DFT results

AbC/BcA-stacked SnSSe over SnSe2 (Se, Sn and S planes from the bottom up), site order bottom to top, uppercase = anion, coherently strained layers by HSE06 on r2SCAN+rVV10 geometries (remark: not checked against measurements) -> calculated bandgap energy 1.24 eV